{"formula": "Ba2Li4Sn2SeS5Te2", "sg": "Cm", "xc": "GGA-PBEsol", "mean first-shell distance at the Li site [angstrom]": 2.765}